First-principles data

## TiW2Mn (space group F-43m)
r2SCAN meta-GGA results
E_form: 0.02 eV per atom

## monoclinic Cu2 Ge1 Hg1 S3 Te1 (space group Cm)
BEEF-vdW results
remark: doubtful: it includes the strain energy of another functional's geometry
E_form: -0.22 eV per atom

## InBiSb (space group P63/mmc)
DFT (PBEsol) results
E_form: 0.05 eV per atom

## monoclinic Ag4 Pd1 Sn1 (space group C2)
PET-MAD-S 1.6 (machine-learned potential) results
E_form: -0.07 eV per atom

## monoclinic Al1 Cr1 Se3 (space group P21/m)
HSE06 hybrid DFT results
remark: doubtful: it includes the strain energy of another functional's geometry
E_form: -0.90 eV per atom

## monoclinic S2 Sn1 Te2 Zr1 (space group Pm), isolated sheet, number of layers: 1
SOGGA results
remark: doubtful: it includes the strain energy of another functional's geometry
E_form: -0.67 eV per atom

## orthorhombic As6 Ba3 Ir3 Ni1 Ru2 (space group F222)
BEEF-vdW results
remark: doubtful: it includes the strain energy of another functional's geometry
E_form: -0.65 eV per atom

## monoclinic Cu4 Ge1 Pb1 S4 Se2 (space group Cm)
r2SCAN meta-GGA results
E_form: -0.35 eV per atom

## Nb3Si2 (space group P4/mbm)
WC results
remark: doubtful: it includes the strain energy of another functional's geometry
E_form: -0.70 eV per atom

## tetragonal Ag3 K4 Li1 Se4 (space group I-42m)
DFT-LDA results
E_form: -0.83 eV per atom

## cubic Ir1 Mg2 Nb1 (space group F-43m)
N12 results
remark: doubtful: it includes the strain energy of another functional's geometry
E_form: -0.27 eV per atom

## Rb2CaZn2S4 (space group C2/m)
r2SCAN meta-GGA results
E_form: -1.48 eV per atom